Crystal & System & Functional & Remark & Result \\
\hline
gaseous Ni(CO)2(NH3) & name: amminedicarbonylnickel & B2GP-PLYP-D3(BJ)//ωB97X-D3(BJ) & not checked against measurements; the double hybrid and the other functionals disagree & vertical ionization potential 8.68 eV; adiabatic ionization energy 8.25 eV \\
reaction dmap* + N2H4* → Hdmap* + NH2NH* on Ni(111) & Hdmap: 1-dimethylamino-2-propanol, dmap: 1-dimethylamino-2-propoxide & optB88-vdW//rev-vdW-DF2 & not checked against measurements & ΔE of reaction with adsorbates at infinite separation 0.34 eV \\